Simulation summary

formula  space group  theory  result
hexagonal U₂₀Si₁₆C₃  P6/mmm  DFT-r2SCAN  nearest neighbours (U–C) 2.31 Å; nearest neighbours (Si–Si) 2.35 Å; nearest neighbours (U–Si) 2.90 Å
Ag2ZnMnO4  P2/m  r2SCAN+U  nearest neighbours (Mn–O) 1.90 Å; nearest neighbours (Zn–O) 2.05 Å; nearest neighbours (Ag–O) 2.08 Å